ZnPdGaO4 in C2/m was studied in DFT-r2SCAN, where its vibrational free energy (50 K) equals 64 meV/atom, its vibrational free energy (100 K) equals 62 meV/atom, its vibrational free energy (200 K) equals 54 meV/atom, its vibrational free energy (298 K) equals 38 meV/atom, its vibrational free energy (600 K) equals -48 meV/atom and its vibrational free energy (1000 K) equals -219 meV/atom.

monoclinic SbO(PO$_4$) in C2/c was studied in DFT-r2SCAN, where its vibrational free energy (50 K) equals 93 meV/atom, its vibrational free energy (100 K) equals 92 meV/atom, its vibrational free energy (200 K) equals 85 meV/atom, its vibrational free energy (298 K) equals 72 meV/atom, its vibrational free energy (600 K) equals 2 meV/atom and its vibrational free energy (1000 K) equals -142 meV/atom.

rhombohedral Sc$_6$ReO$_{12}$ in R$\bar{3}$ was studied in DFT-r2SCAN, where its vibrational free energy (50 K) equals 69 meV/atom, its vibrational free energy (100 K) equals 68 meV/atom, its vibrational free energy (200 K) equals 61 meV/atom, its vibrational free energy (298 K) equals 46 meV/atom, its vibrational free energy (600 K) equals -33 meV/atom and its vibrational free energy (1000 K) equals -194 meV/atom.

Within DFT-r2SCAN, hexagonal Zr$_5$CuBi$_3$ in P6$_3$/mcm is found to have a vibrational free energy (50 K) of 24 meV/atom, a vibrational free energy (100 K) of 19 meV/atom, a vibrational free energy (200 K) of -4 meV/atom, a vibrational free energy (298 K) of -38 meV/atom, a vibrational free energy (600 K) of -187 meV/atom and a vibrational free energy (1000 K) of -445 meV/atom.

orthorhombic Cs$_2$PbO$_3$ in Cmcm was studied in DFT-r2SCAN, where its vibrational free energy (50 K) equals 35 meV/atom, its vibrational free energy (100 K) equals 29 meV/atom, its vibrational free energy (200 K) equals 5 meV/atom, its vibrational free energy (298 K) equals -30 meV/atom, its vibrational free energy (600 K) equals -176 meV/atom and its vibrational free energy (1000 K) equals -427 meV/atom.

Mn2CrSe3S in Cm was studied in DFT-r2SCAN, where its vibrational free energy (50 K) equals 31 meV/atom, its vibrational free energy (100 K) equals 27 meV/atom, its vibrational free energy (200 K) equals 8 meV/atom, its vibrational free energy (298 K) equals -22 meV/atom, its vibrational free energy (600 K) equals -156 meV/atom and its vibrational free energy (1000 K) equals -393 meV/atom.

Within DFT-r2SCAN, wurtzite ZnS in P63mc is found to have a vibrational free energy (50 K) of 39 meV/atom, a vibrational free energy (100 K) of 36 meV/atom, a vibrational free energy (200 K) of 20 meV/atom, a vibrational free energy (298 K) of -5 meV/atom, a vibrational free energy (600 K) of -125 meV/atom and a vibrational free energy (1000 K) of -342 meV/atom.

Within DFT-r2SCAN, orthorhombic Na$_3$B$_3$O$_5$(OH)$_2$ in Pnma is found to have a vibrational free energy (50 K) of 128 meV/atom, a vibrational free energy (100 K) of 127 meV/atom, a vibrational free energy (200 K) of 121 meV/atom, a vibrational free energy (298 K) of 108 meV/atom, a vibrational free energy (600 K) of 43 meV/atom and a vibrational free energy (1000 K) of -90 meV/atom.

Within r2SCAN+U, trigonal MnGeTeO$_6$ in P$\bar{3}$1c is found to have a vibrational free energy (50 K) of 75 meV/atom, a vibrational free energy (100 K) of 74 meV/atom, a vibrational free energy (200 K) of 67 meV/atom, a vibrational free energy (298 K) of 53 meV/atom, a vibrational free energy (600 K) of -23 meV/atom and a vibrational free energy (1000 K) of -179 meV/atom.

rhombohedral CdMn$_3$Br$_8$ in R$\bar{3}$m was studied in r2SCAN+U+rVV10, where its vibrational free energy (50 K) equals 20 meV/atom, its vibrational free energy (100 K) equals 14 meV/atom, its vibrational free energy (200 K) equals -13 meV/atom, its vibrational free energy (298 K) equals -52 meV/atom, its vibrational free energy (600 K) equals -214 meV/atom and its vibrational free energy (1000 K) equals -490 meV/atom.

hexagonal Zr$_5$Pb$_3$Se in P6$_3$/mcm was studied in DFT-r2SCAN, where its vibrational free energy (50 K) equals 24 meV/atom, its vibrational free energy (100 K) equals 19 meV/atom, its vibrational free energy (200 K) equals -4 meV/atom, its vibrational free energy (298 K) equals -38 meV/atom, its vibrational free energy (600 K) equals -188 meV/atom and its vibrational free energy (1000 K) equals -446 meV/atom.

Within r2SCAN+U, rock-salt MnO is found to have a vibrational free energy (50 K) of 49 meV/atom, a vibrational free energy (100 K) of 48 meV/atom, a vibrational free energy (200 K) of 37 meV/atom, a vibrational free energy (298 K) of 18 meV/atom, a vibrational free energy (600 K) of -82 meV/atom and a vibrational free energy (1000 K) of -272 meV/atom.

Within DFT-r2SCAN, Ca2(Se2O5)(SeO3) in P-1 is found to have a vibrational free energy (50 K) of 64 meV/atom, a vibrational free energy (100 K) of 62 meV/atom, a vibrational free energy (200 K) of 51 meV/atom, a vibrational free energy (298 K) of 32 meV/atom, a vibrational free energy (600 K) of -64 meV/atom and a vibrational free energy (1000 K) of -245 meV/atom.

Within DFT-r2SCAN, orthorhombic K$_2$PO$_3$F in Pnma is found to have a vibrational free energy (50 K) of 68 meV/atom, a vibrational free energy (100 K) of 64 meV/atom, a vibrational free energy (200 K) of 48 meV/atom, a vibrational free energy (298 K) of 25 meV/atom, a vibrational free energy (600 K) of -84 meV/atom and a vibrational free energy (1000 K) of -282 meV/atom.

orthorhombic La$_2$ZrO$_5$ in Pnma was studied in DFT-r2SCAN, where its vibrational free energy (50 K) equals 54 meV/atom, its vibrational free energy (100 K) equals 52 meV/atom, its vibrational free energy (200 K) equals 40 meV/atom, its vibrational free energy (298 K) equals 19 meV/atom, its vibrational free energy (600 K) equals -82 meV/atom and its vibrational free energy (1000 K) equals -273 meV/atom.

monoclinic CsHSO4 was studied in DFT-r2SCAN, where its vibrational free energy (50 K) equals 113 meV/atom, its vibrational free energy (100 K) equals 109 meV/atom, its vibrational free energy (200 K) equals 94 meV/atom, its vibrational free energy (298 K) equals 73 meV/atom, its vibrational free energy (600 K) equals -21 meV/atom and its vibrational free energy (1000 K) equals -195 meV/atom.

Within DFT-r2SCAN, tetragonal YAgOTe in P4/nmm is found to have a vibrational free energy (50 K) of 33 meV/atom, a vibrational free energy (100 K) of 28 meV/atom, a vibrational free energy (200 K) of 6 meV/atom, a vibrational free energy (298 K) of -26 meV/atom, a vibrational free energy (600 K) of -167 meV/atom and a vibrational free energy (1000 K) of -412 meV/atom.

Within r2SCAN+rVV10, C2H4K2N8O2 in P21/c is found to have a vibrational free energy (50 K) of 157 meV/atom, a vibrational free energy (100 K) of 155 meV/atom, a vibrational free energy (200 K) of 146 meV/atom, a vibrational free energy (298 K) of 133 meV/atom, a vibrational free energy (600 K) of 65 meV/atom and a vibrational free energy (1000 K) of -67 meV/atom.

Within r2SCAN+rVV10, rhombohedral AgIn$_4$SbSe$_8$ in R3m is found to have a vibrational free energy (50 K) of 21 meV/atom, a vibrational free energy (100 K) of 15 meV/atom, a vibrational free energy (200 K) of -12 meV/atom, a vibrational free energy (298 K) of -51 meV/atom, a vibrational free energy (600 K) of -213 meV/atom and a vibrational free energy (1000 K) of -488 meV/atom.

Within DFT-r2SCAN, Cu4In3AlSe8 in P1 is found to have a vibrational free energy (50 K) of 26 meV/atom, a vibrational free energy (100 K) of 21 meV/atom, a vibrational free energy (200 K) of -2 meV/atom, a vibrational free energy (298 K) of -37 meV/atom, a vibrational free energy (600 K) of -185 meV/atom and a vibrational free energy (1000 K) of -442 meV/atom.

Within DFT-r2SCAN, orthorhombic Ba$_2$Sb$_2$O$_7$ in Imma is found to have a vibrational free energy (50 K) of 60 meV/atom, a vibrational free energy (100 K) of 58 meV/atom, a vibrational free energy (200 K) of 47 meV/atom, a vibrational free energy (298 K) of 28 meV/atom, a vibrational free energy (600 K) of -68 meV/atom and a vibrational free energy (1000 K) of -251 meV/atom.

orthorhombic BaAgAuS$_2$ in Cmme was studied in DFT-r2SCAN, where its vibrational free energy (50 K) equals 21 meV/atom, its vibrational free energy (100 K) equals 13 meV/atom, its vibrational free energy (200 K) equals -17 meV/atom, its vibrational free energy (298 K) equals -58 meV/atom, its vibrational free energy (600 K) equals -227 meV/atom and its vibrational free energy (1000 K) equals -512 meV/atom.

monoclinic Nd$_4$N$_2$Se$_3$ in C2/c was studied in DFT-r2SCAN, where its vibrational free energy (50 K) equals 36 meV/atom, its vibrational free energy (100 K) equals 31 meV/atom, its vibrational free energy (200 K) equals 11 meV/atom, its vibrational free energy (298 K) equals -19 meV/atom, its vibrational free energy (600 K) equals -153 meV/atom and its vibrational free energy (1000 K) equals -390 meV/atom.

beta-MnO$_2$ in P4$_2$/mnm was studied in r2SCAN+U, where its vibrational free energy (50 K) equals 83 meV/atom, its vibrational free energy (100 K) equals 82 meV/atom, its vibrational free energy (200 K) equals 78 meV/atom, its vibrational free energy (298 K) equals 67 meV/atom, its vibrational free energy (600 K) equals 3 meV/atom and its vibrational free energy (1000 K) equals -136 meV/atom.